Calculated properties

At the PBEsol ΔSCF on r2SCAN+rVV10 geometries level, a Br atom (bonded to Si of the surface; accepting an H bond from O) of reacted HfBr4 (split into Br3Hf (on O and Si) and Br (on Si)) on dried a-SiO2 slab with a free OH coverage of 1.4 nm⁻² and strained Si exposed at the surface (θ = 0.69 nm⁻²) (remark: not checked against measurements; one small patch, and a learned potential made the glass; the surface is metastable, as it has a lower form; other products may be lower) shows a core-level Br 3d5/2 binding-energy shift (relative to Br bonded to Hf in gaseous HfBr4) of -0.30 eV.

According to RPBE ΔSCF on r2SCAN+rVV10 geometries, a Br atom (bonded to 3 Ru of the surface) of reacted Br2 (split into 2 × Br (on Ru)) on Ru(0001)-(1×1)-H with H in all fcc hollows (θ = 0.99 nm⁻²) (remark: not checked against measurements; other products may be lower) has a core-level Br 3d5/2 binding-energy shift (relative to Br bonded to Br in gaseous Br2, after adding the adsorbate-free surface's work function) of -3.45 eV.

At the RPBE ΔSCF on r2SCAN+rVV10 geometries level, a Br atom (bonded to Si of the surface) of reacted SiBr4 (split into Br3Si (on Ni and Si) and Br (on Si)) on bare Pnma-NiSi(010) (shortest cell edge along b) (θ = 0.89 nm⁻²) (remark: not checked against measurements; the thin slab distorts; the surface is metastable, as it has a lower form; other products may be lower) shows a core-level Br 3d5/2 binding-energy shift (relative to Br bonded to Si in gaseous SiBr4, after adding the adsorbate-free surface's work function) of -3.04 eV.

According to r2SCAN ΔSCF on r2SCAN+rVV10 geometries, a Br atom (bonded to H, and to Ir of the surface) of intact adsorbed HBr on clean Ir(111) surface (θ = 0.98 nm⁻²) (remark: not checked against measurements; at best metastable, as a reacted form is lower) has a core-level Br 3d5/2 binding-energy shift (relative to Br bonded to H in gaseous HBr, after adding the adsorbate-free surface's work function) of -1.33 eV, an initial-state part of the Br 3d5/2 shift (relative to Br bonded to H in gaseous HBr, after adding the adsorbate-free surface's work function) of 2.11 eV and a final-state (screening) part of the Br 3d5/2 shift (relative to Br bonded to H in gaseous HBr, after adding the adsorbate-free surface's work function) of -3.44 eV.